Task: estimate the HSE06 result for monoclinic SnZnCu2SeTe3 (Cm) (+1% biaxial strain in the (001) plane).
Answer: energy relative to the unstrained structure 1.122 meV atom⁻¹ and mean biaxial stress (tension positive) 0.643 GPa

Task: estimate the MACE-MPA-0 (machine-learned potential) result for tetragonal ZrInAl2 intermetallic (I-4m2).
Answer: lowest Γ-point phonon frequency excluding acoustic modes (imaginary reported as negative) 122.5 cm-1

Q: What does PBEsol give for cubic ZnPd2Cu intermetallic (Fm-3m) (+1.6% biaxial strain in the (110) plane, other dimensions held) (remark: without LO-TO splitting)?
A: The top zone-centre optical mode is 210 cm-1.

Task: estimate the rigid-ion Morse (force field) result for tetragonal magnesium zinc oxide (MgZn2O3) (I-4m2) (-2% biaxial strain in the (001) plane).
Answer: V/N 12 Å³/atom

Task: estimate the PBEsol result for monoclinic GaInCdSe2Te2 (C2).
Answer: V/N 30 Å³/atom

Q: What does LDA give for trigonal indium gallium nitride (In2GaN3) (P-3m1) (+1.5% uniaxial strain along [0001], other dimensions held)?
A: The computed band gap is 0.4 eV.

Q: What does PET-MAD-S 1.6 (machine-learned potential) give for tetragonal Zr5Li intermetallic (P4/mmm) (remark: without LO-TO splitting)?
A: The top zone-centre optical mode is 369 cm-1.

Q: What does LDA give for B20 CoSi (P213) (+2.4% uniaxial strain along [110])?
A: The V/N is 10 Å³/atom.

Q: What does WC give for Nowotny–Juza ZnLiAs (+2% uniaxial strain along [110], other dimensions held)?
A: The energy relative to the unstrained structure is 2.200 meV atom⁻¹ and the applied uniaxial stress (σ > 0 for tension) is 2.251 GPa.

Q: What does r2SCAN give for tetragonal HfGeSe4 (I41/a) (remark: without LO-TO splitting)?
A: The top zone-centre optical mode is 253 cm-1.

Q: What does PET-MAD-S 1.6 (machine-learned potential) give for tetragonal barium platinum phosphide (BaPt3P) (P4mm)?
A: The V/N is 19 Å³/atom.

Q: What does LDA give for Zr2VFe3 (R-3m) (remark: doubtful: it includes the strain energy of another functional's geometry)?
A: The heat of formation is -0.2 eV/atom.

Q: What does r²SCAN+SOC give for hexagonal aluminum platinum gallium germanide (Al4Pt2GaGe) (P-6m2)?
A: The computed band gap is 0.0 eV.

Q: What does PET-OMAD-S (machine-learned potential) give for orthorhombic hafnium zirconium nitride (HfZrN2) (Pmma)?
A: The compression modulus is 236 GPa.

Q: What does HSE06 give for triclinic Ca2Li2Br5Cl (P1)?
A: The computed band gap is 6.0 eV.

Q: What does r2SCAN give for VAu (P4/nmm) (at 16 GPa)?
A: The V/N is 14 Å³/atom.